Simulation summary

perovskite F3KZn (Pm-3m) was studied in DFT (PBEsol), where its electron effective mass m* equals 0.44 m₀. CCr2PtW (P4/mmm) (on the lattice of WCr2PtN) was studied in WC, where its average DOS within approximately ±0.4 eV of the Fermi level equals 0.865 states/eV per atom and its highest spin moment of any atom equals 1.367 μB. Within r2SCAN meta-GGA, Fe7Pd3 (P3m1) (on the lattice of Fe7Co3) is found to have an average DOS within approximately ±0.2 eV of the Fermi level of 0.834 states/eV per atom, a degree of spin polarisation around E_F of -65.86 % and a highest spin moment of any atom of 2.865 μB. Within r2SCAN meta-GGA, Cd4Se7TeZn4 (P3m1) (+4.5% shear strain between [11-20] and [0001]) is found to have a calculated E_g^dir of 0.282 eV. C20H14N4 (P-1) (at 6 GPa) was studied in evGW0@PBEsol, where its calculated band gap equals 3.19 eV. MgPbSe2 (P4/mmm) was studied in DFT (PBEsol), where its bulk modulus B equals 57 GPa. BiCs2I6In (Fm-3m) (+3% biaxial strain in the (111) plane) was studied in GW (G₀W₀@r²SCAN), where its calculated band gap equals 1.45 eV. Within DFT (PBEsol), Ag2HgGeS2Te2 (Aem2) is found to have a ΔE relative to the Fmm2 configuration of -2.688 meV/atom. Within r2SCAN meta-GGA, As3Ga6InN4 (R3m) (+1% biaxial strain in the (0001) plane) is found to have a calculated band gap of 0.00 eV. Within r2SCAN meta-GGA, Ag2CdSiTe4 (I-4) is found to have a V/N of 31.6 Å^3/atom. Co2GaGe (Fm-3m) (+2.25% uniaxial strain along [111], other dimensions held) was studied in DFT-LDA, where its average DOS within approximately ±0.2 eV of the Fermi level equals 0.650 states/eV per atom, its avg. Fermi velocity v_F equals 3.024 10⁵ m/s, its degree of spin polarisation around E_F equals 0.58 % and its highest spin moment of any atom equals 0.453 μB. Within LDA+SOC, bcc Fe (Im-3m) is found to have a calculated band gap of 0.00 eV. When it is measured, the band gap is 0 eV (a metal, no gap). Within MVS, CrGd2O6 (I-42m) (on the lattice of Gd2MoO6) is found to have a highest spin moment of any atom of 6.754 μB. Within r²SCAN+D3(BJ), C16H10CdN4O2 (P-1) is found to have a lowest Γ-point phonon frequency excluding acoustic modes (imaginary reported as negative) of 19.71 1/cm, a relative permittivity ε_r (electronic contribution, averaged over directions) of 3.305 and a polarization-averaged long-wavelength refractive index of 1.818. AgCrTi2 (P4/mmm) (on the lattice of Zr2CrAg) was studied in MACE-MPA-0 (machine-learned potential) (remark: doubtful: it relaxed to a cell whose proportions differ from the given one's by over 8%), where its VRH shear modulus G equals 20.96 GPa, its Hill-averaged Young's modulus equals 53.06 GPa, its single-crystal elastic constant C11 equals 91.43 GPa, its single-crystal elastic constant C12 equals 5.62 GPa, its single-crystal elastic constant C13 equals 25.72 GPa and its single-crystal elastic constant C33 equals 48.75 GPa. Within MGGAC, Br3Cl4Cs4ISn2 (Amm2) (remark: doubtful: the k-mesh, or the interpolation on it, may be too coarse) is found to have an onset energy of strong light absorption (abs. coeff. 10/μm) of 2.197 eV, a reflectivity R(λ = 589 nm) of 16.82 %, an optical constant n at 589 nm of 2.352 and a 589 nm extinction coefficient of 0.271. CaO4Zn3 (P1) (P1 order with 42% unlike pairs) was studied in r²SCAN+rVV10 (remark: doubtful: it includes the strain energy of another functional's geometry), where its ΔE relative to the Cm configuration equals 0.024 meV/atom. Within r2SCAN meta-GGA, BaSiZn2 (R3m) is found to have an average DOS within approximately ±0.2 eV of the Fermi level of 0.439 states/eV per atom and an avg. Fermi velocity v_F of 4.065 10⁵ m/s. Within rev-vdW-DF2, C2HgN2 (I-42d) (+3% shear strain between [110] and [001]) (remark: doubtful: it relaxed to a cell whose proportions differ from the given one's by over 8%) is found to have an electron effective mass m* of 1.06 m₀. BiTiZn (I4/mmm) was studied in rSCAN, where its average DOS within approximately ±0.2 eV of the Fermi level equals 0.576 states/eV per atom. B4InN2Sb3 (R3m) was studied in rev-vdW-DF2, where its average DOS within approximately ±0.2 eV of the Fermi level equals 0.175 states/eV per atom. Within DFT (PBEsol), ordered Hf0.25Zr0.75O2 (P-4m2) is found to have a total (electronic + ionic) dielectric constant of 54.7. orthorhombic FeSi2 (-1.5% biaxial strain in the (100) plane) was studied in HSE06 hybrid DFT, where its distance from Si to its farthest first-shell neighbor equals 2.544 angstrom and its ε_zz (z normal to the (100) plane) equals 0.772 %. Within PBE+U, Al2Gd3Ge2 (Cmcm) is found to have a V/N of 23.1 Å^3/atom. Within PET-OMat-S (machine-learned potential), Mg2Ni (I4/mcm) is found to have a VRH shear modulus G of 28.68 GPa, a Hill-averaged Young's modulus of 74.34 GPa, an energy per atom referenced to the P6222 structure of 7.12 meV/atom, a Hill-averaged Poisson ratio of 0.296, an isotropic aggregate V_P of 5.337 km s⁻¹ and a transverse sound velocity v_t of the polycrystalline aggregate of 2.872 km s⁻¹. BaCdPCl (R3m) was studied in r²SCANh, where its calculated E_g^dir equals 2.121 eV. Mo2As2P (Cm) was studied in PET-OMat-S (machine-learned potential), where its V/N equals 17.1 Å^3/atom. Hf3PO (Cmcm) (on the lattice of Hf3PN) was studied in HISS, where its average DOS within approximately ±0.2 eV of the Fermi level equals 0.364 states/eV per atom. C2HfN2W3 (R-3m) was studied in PET-OMat-S (machine-learned potential), where its single-crystal elastic constant C44 equals 183.2 GPa, its Hill-averaged Poisson ratio equals 0.376, its isotropic aggregate V_P equals 5.341 km s⁻¹, its transverse sound velocity v_t of the polycrystalline aggregate equals 2.382 km s⁻¹ and its Debye characteristic temperature from elastic data equals 361.4 K. BrClLa2O8Sb4 (I4/mmm) was studied in MS0, where its calculated E_g^dir equals 1.910 eV. Nb2SSeTe2 (P3m1) (P3m1 order with 4% unlike pairs) was studied in DFT-LDA (remark: doubtful: it includes the strain energy of another functional's geometry), where its energy relative to the P3m1 ordering with 8% unlike pairs equals 13.13 meV/atom. HfN2W (P-6) (+0.8% biaxial strain in the (10-10) plane) was studied in DFT-LDA, where its average DOS within approximately ±0.4 eV of the Fermi level equals 0.163 states/eV per atom, its strain-induced change in total energy equals 2.818 meV/atom and its average in-plane stress (tensile positive) equals 4.959 GPa.